First-principles data

| Formula | Symmetry | Functional | Remark | Formation energy per atom [eV/atom] |
|---|---|---|---|---|
| Y3Sc2InN6 | P2/m | r2SCAN | doubtful: it includes the strain energy of another functional's geometry | -1.7 |
| Br2O2SrZr | P4mm, tetragonal | vdW-DF-cx | doubtful: it includes the strain energy of another functional's geometry | -3.0 |